Calculated properties

Crystal  Symmetry  Case  Method  Remark  E_f [eV]
Ga2S2Te  I41md  neutral Li interstitial, 30-atom cell, from the pure elements  LAK  doubtful: it includes the strain energy of another functional's geometry  -0.11